1. layered hexagonal (held flat) Zn0.67Mg0.33O with Se on 4.17% of the anion sites, zero stress, one Zn32Mg16O46Se2 special quasirandom structure (SQS): DFT (PBEsol) (remark: not checked against measurements) energy relative to the wurtzite phase 85.0 meV per formula unit
2. Zr-doped zinc-blende Zn0.67Mg0.33O (2.08% of cation sites) with 2.08% compensating cation vacancies, zero stress, one Zn30Mg16ZrO48 special quasirandom structure (SQS): DFT (r2SCAN) (remark: not checked against measurements) energy relative to the wurtzite phase 42.4 meV per formula unit
3. layered hexagonal ZnS doped with 50 cat% Cd, held flat, zero stress, one Zn24Cd24S48 special quasirandom structure (SQS): DFT (PBEsol) (remark: not checked against measurements) energy relative to the wurtzite phase 257.5 meV per formula unit
4. (Zn, Ge) co-doped layered hexagonal GaN with 25% Zn and 25% Ge on the cation sites, layers held flat, zero stress, one Ga24Zn12Ge12N48 special quasirandom structure (SQS): DFT (PBEsol) (remark: not checked against measurements) energy relative to the wurtzite phase 428.7 meV per formula unit
5. calcium and tin co-doped zinc blende GaN, 4.17 at.% Ca and 4.17 at.% Sn on the cation sublattice, zero stress, one Ga44Ca2Sn2N48 special quasirandom structure (SQS): DFT (PBEsol) (remark: not checked against measurements) energy relative to the wurtzite phase 25.3 meV per formula unit
6. layered hexagonal (held flat) AlN with Sr on 12.5% of the cation sites and Hf on 12.5% of the cation sites, stress-free, one quasi-random Al36Sr6Hf6N48 cell: DFT (LDA) (remark: not checked against measurements) energy relative to the wurtzite phase 160.5 meV per formula unit
7. zincblende Al0.75Sc0.25N with 2.08% of the cations replaced by Be and 2.08% of the anions by O, zero stress, one Al35Sc12BeN47O special quasirandom structure (SQS): r²SCAN+rVV10 (remark: not checked against measurements) energy relative to the wurtzite phase 100.3 meV per formula unit
8. zinc blende BeO with Mg on 25% of the cation sites, stress-free, one quasi-random Be36Mg12O48 cell: HSE06 on r²SCAN+rVV10 geometries (remark: not checked against measurements) energy relative to the wurtzite phase 53.1 meV per formula unit